Computed values

When Mg4SnSeS2Te2 (space group Pm) is calculated with HSE06, the median optical excitation energy is 4.636 eV.
When GaAgMg2Se2S2 (space group Fmm2) is calculated with r²SCAN, the median optical excitation energy is 6.522 eV and the E_mix (ref. Mg2AgGaS4 and Mg2AgGaSe4, both I-42m) is 5.729 meV/atom.
We ran PBEsol on S substituting for Te in Na3TeF (space group Pm-3m) (1 in 8) and found that its median optical excitation energy is 5.267 eV.
We ran PBEsol on MgAlGaGeN4 (space group Ima2) and found that its median optical excitation energy is 7.164 eV and its E_mix (ref. MgGa2GeN4 and MgAl2GeN4, both Amm2) is 0.440 meV/atom.
We ran r²SCAN on Al5GaAs6 (space group P-4m2) and found that its median optical excitation energy is 4.830 eV.
When SnSr2S3 (space group C2/c) is calculated with B3PW91, the median optical excitation energy is 5.589 eV.
We ran PBEsol on Mg2NF (space group I4_1/amd) and found that its median optical excitation energy is 7.683 eV.
When Al2CaO4 (space group P2_1/m) is calculated with PBEsol, the median optical excitation energy is 11.38 eV.
When PbSr2S3 (space group C2/c) is calculated with HSE06, the median optical excitation energy is 5.471 eV.
We ran TASK on S substituting for O (2-fold site) in In6TeO12 (space group R-3) (8.33% S) and found that its median optical excitation energy is 9.353 eV.
When ordered Si0.25Ge0.75O2 (space group P-4) is calculated with RS-DDH, the median optical excitation energy is 15.76 eV.
When Al3PAs2 (space group I-4m2) is calculated with mBEEF, the median optical excitation energy is 5.154 eV.